Simulation summary

In3O3(BO3) [P63/m, #176], temperature: 300, carriers: electrons, doping: 19; DFT (r2SCAN); best-to-worst-axis S²σ ratio at room temperature from AMSET, at the electron concentration that maximizes the best-axis S²σ: 1.0; peak n-type ZT at room temperature with an assumed lattice thermal conductivity: 0.08; CBM deformation potential E_def: 6.9 eV; high-frequency dielectric constant ε_∞ used in the AMSET calculation: 3.7; ε_s (AMSET input): 10.8; effective polar phonon energy: 48 meV
PdO2 [Fd-3m, #227], temperature: 300, carriers: electrons, doping: 19; DFT (r2SCAN); best-to-worst-axis S²σ ratio at room temperature from AMSET, at the electron concentration that maximizes the best-axis S²σ: 1.0; peak n-type ZT at room temperature with an assumed lattice thermal conductivity: 0.95; CBM deformation potential E_def: 2.6 eV; high-frequency dielectric constant ε_∞ used in the AMSET calculation: 7.9; ε_s (AMSET input): 11.4; effective polar phonon energy: 72 meV
Co3RhSn3Ge3Te6 [R-3, #148], temperature: 300, carriers: electrons, doping: 19; DFT (r2SCAN); best-to-worst-axis S²σ ratio at room temperature from AMSET, at the electron concentration that maximizes the best-axis S²σ: 1.1; peak n-type ZT at room temperature with an assumed lattice thermal conductivity: 0.82; CBM deformation potential E_def: 2.4 eV; high-frequency dielectric constant ε_∞ used in the AMSET calculation: 21.6; ε_s (AMSET input): 30.5; effective polar phonon energy: 24 meV